Calculated properties

At the DFT-r2SCAN level, Mg2 Mn1 N4 Nb1 (space group P2/m, monoclinic) shows a density of 5.20 g/cm³.
According to DFT-r2SCAN, La1 Sr3 (space group P-6m2, hexagonal) has a mean Bader charge (Sr) of 0.40 e and a mean Bader charge (La) of -1.02 e.
At the DFT-r2SCAN level, Nb1 Pd1 Ti1 (space group P4/nmm, tetragonal) shows a colour CIELAB (L*) of 82, a colour CIELAB (a*) of -2, a colour CIELAB (b*) of 4 and a colour CIELAB (C*) of 4.
According to r2SCAN+rVV10, Bi1 In1 S2 (space group C2/c, monoclinic) has a states at the Fermi level of 0.14 per eV per atom.
At the DFT-r2SCAN level, gadolinium oxycarbonate (Gd2O2(CO3)) (space group Cmcm, orthorhombic) shows a mean Bader charge (Gd) of 2.19 e, a mean Bader charge (C) of 2.37 e and a mean Bader charge (O) of -1.35 e.
At the r2SCAN+rVV10 level, C16H19BrO3S (space group P-1, triclinic) shows a nearest neighbours (C–H) of 1.08 Å, a nearest neighbours (C–O) of 1.36 Å, a nearest neighbours (C–C) of 1.37 Å, a nearest neighbours (O–S) of 1.45 Å and a nearest neighbours (C–Br) of 1.91 Å.
According to DFT-r2SCAN, Cs3 H3 O8 P2 (space group Cm, monoclinic) has an electron mass (at 15° from [10−1]) of 0.43 m_e, an electron mass (along b) of 0.47 m_e and an electron mass (at 6° from [101]) of 0.49 m_e.
At the DFT-r2SCAN level, Co1 Cr1 Ru2 (space group P4/mmm, tetragonal) shows a magnetisation of 0.094 T and a spin polarisation at Fermi level of -11 %.
At the DFT-r2SCAN level, Ca2 Ga3 Ir4 Sn1 (space group P-4m2, tetragonal) shows a field gradient Vzz (Ca) of 0.31 ×10²¹ V/m², a field gradient's asymmetry (Ca) of 0.34, a quadrupole coupling size (Ca) of 0.308 MHz, a highest NQR line (Ca) of 0.065 MHz, a field gradient Vzz (Sn) of -4.13 ×10²¹ V/m² and a field gradient's asymmetry (Sn) of 0.00.
According to DFT-r2SCAN, As2 La3 N4 Ta2 (space group I4/mmm, tetragonal) has a formation energy of -1.51 eV/atom.
At the DFT-HSE06 level, Cu1 S4 Y6 (space group Cmcm, orthorhombic) shows a computed band gap of 0.00 eV.
At the DFT-HSE06 level, MnFeAlS4 (space group P4122) shows a computed band gap of 1.13 eV.